{"compound": "VMoO5", "space_group": "P4/n", "system": "bands: r2scan", "method": "constrained RPA (on r²SCAN's bands without spin)", "repulsion U in the frontier d bands by constrained RPA [eV]": 2.4, "ratio U/W of the frontier d bands by constrained RPA": 1.95, "ratio of the cost of moving an electron between two ions to its orbitals' spread by hopping": 2.03}